Simulation summary

Crystal  Case  Method  Remark  Result
a-Al2O3 with a surface OH coverage of 7.2 per nm²  reaction O-H* + SiCl4 → O-SiCl3* + HCl, 1.11 nm² periodic slab model  optB88-vdW//r2SCAN+rVV10  not checked against measurements; one patch of a glass that a learned potential made; other bonds change too; the slab has a lower form  ΔEr for forming the adsorbed products from the non-interacting reactants -1.60 eV; energy of the separated products relative to the separated reactants -1.11 eV; by-product desorption energy 0.48 eV
surface reaction Si3H8(ads) + Cl(ads) → SiH3SiH2SiH2(ads) + HCl(ads) on Si-terminated IrSi(011) (lattice parameters b < a < c)  -  optB88-vdW//rev-vdW-DF2  not checked against measurements; an adsorbate has partly split  ΔE of reaction with adsorbates at infinite separation -0.52 eV
β-gallium sesquioxide  vacancy on the oxygen sublattice, charge 0, on the O site with 3 Ga at 1.84 to 1.94 Å, atom: Ga with 3 O at 1.88 to 1.93 Å and 1 Ga at 2.51 Å, 1.6 Å from the defect  PBEsol ΔSCF on r2SCAN geometries  such values missed their lab check, which had only other elements  gallium 2p core-electron binding energy minus its value at the same site in the defect-free lattice -0.38 eV; Ga 2p BE shift referenced to the mean over Ga sites in the pristine host -0.31 eV
an O vacancy in amorphous In-Ga oxide (In:Ga = 1:5)  180-atom sample no. 4  HISS + transition-state theory with r2SCAN prefactors  a learned potential made the glass; not checked against measurements; corrected for the glass's own relaxation  Ea from an Arrhenius fit of the defect diffusivity over 100–400 °C, charge state +2 1.44 eV; log10 of the pre-exponential factor of the diffusion coefficient in cm²/s, q = +2, from 100 to 400 °C -0.6
gaseous YHCl2  name: dichlorohydridoyttrium  ωB97X-D3(BJ)  -  interatomic distance d(Y-H) 1.972 angstrom; center-to-ligand Y-Cl separation 2.440 angstrom; Cl–Y–Cl angle 125 deg; angle between the Y–Cl and Y–H bonds 118 deg
Zn on Sn's site in free-standing monolayer SnS (puckered)  -  rev-vdW-DF2  an unsure charge correction; such values missed their lab check  transition level (+2/0) above Ev -0.30 eV; transition level (+2/0) below Ec 1.80 eV; defect level ε(+2/0) with respect to the vacuum level -5.09 eV
HfBr4 adsorbed on Cl-terminated Si(100)-(2×1) with one Cl per dimer atom  non-dissociative adsorption, θ = 0.85 nm⁻²  r2SCAN+rVV10  at best metastable, as a reacted form is lower in r2SCAN+rVV10  d_min(Hf_ads···Cl_surf), nonbonded 3.87 angstrom; largest change in Br–Hf bond distance upon adsorption 0.007 angstrom
splitting of the silicon–hydrogen bond of Si(SiH3)3–H (a cluster mimicking silicon) by H3PO4 dissolved in water  3 additional explicit water molecules, 1 M etchant, direct pathway without adduct formation  ωB97M-V/C-PCM//B3LYP-D4  this method missed its lab check  Gibbs energy of activation at 25 °C taken as the largest increase from the reactants or any preceding minimum 132.9 kJ mol⁻¹; common logarithm of the transition-state theory (TST) rate per bond per second in 1 molar etchant at 25 °C -10.5